DFT results

bare TiN(100) versus amorphous SiO2 with 4.1 OH per nm², initial uptake of Mo(C6H6)2 after the inhibitor aniline (100 Pa; a full layer wherever it stays), precursor at 10 Pa
functional: transition-state theory on r2SCAN+rVV10 (no better than guessing on published processes)
remark: this method missed its lab check on sticking probabilities; first steps on ideal surfaces, not a film's selectivity; one patch of a glass that a learned potential made; the limits are for a further step that takes 1 s or no time; the slab has a lower form; this approach missed its lab check on selectivity; uptake on SiO2 may be too low; uptake on TiN(100) is rough
lower limit of log10 of the uptake rate on TiN(100) over that on SiO2 (150 °C): -41.6
lower limit of log10 of the uptake rate on TiN(100) over that on SiO2 (250 °C): -33.6
lower limit of log10 of the uptake rate on TiN(100) over that on SiO2 (350 °C): -28.1
upper limit of log10 of the uptake rate on TiN(100) over that on SiO2 (150 °C): -38.7
upper limit of log10 of the uptake rate on TiN(100) over that on SiO2 (250 °C): -28.6
upper limit of log10 of the uptake rate on TiN(100) over that on SiO2 (350 °C): -21.7